Task: estimate the r2SCAN+rVV10 result for the reaction O-H* + Ti(C5Me5)(OMe)3 → O-Ti(C5Me5)(OMe)2* + MeOH (first ligand exchange) on hydroxylated α-Al2O3(0001), with 15.3 bridging OH per nm² (1.37 nm² cell).
Answer: saddle-point distance R(H···O) of the bond formed in the reaction 1.02 Å, saddle-point distance R(Ti···O) of the bond formed in the reaction 1.93 Å, TS bond length of the scissile O-H bond 1.48 Å and TS bond length of the scissile Ti-O bond 2.96 Å

Q: What does r2SCAN+rVV10 give for the reaction O-Sb(NMe2)2* + H2O + H2O → O-Sb(NMe2)(OH)* + HNMe2 + H2O (co-reactant's ligand exchange; following O-H* + Sb(NMe2)3 → O-Sb(NMe2)2* + HNMe2; the grafted Sb is bonded to one O of the surface) on α-cristobalite SiO<sub>2</sub>(101) terminated by 4.9 non-geminal single silanol groups per nm² (1.63 nm² slab cell)?
A: The TS distance between the H and O atoms that become bonded is 1.34 Å, the TS distance between the H and N atoms that become bonded is 1.24 Å, the TS distance between the Sb and O atoms that become bonded is 2.42 Å, the R(O-H) in the transition-state geometry, shorter of the two bonds broken is 1.10 Å, the transition-state interatomic distance of the O–H bond broken in the reaction, larger of two values is 1.26 Å and the d(Sb–N) at the TS (bond cleaved) is 2.16 Å.